DFT results

## ATO-type SiO2 at 355 K and 0.8 bar
PBE-D3(BJ) results
lattice energy relative to the quartz form: 8.5 kJ/mol per T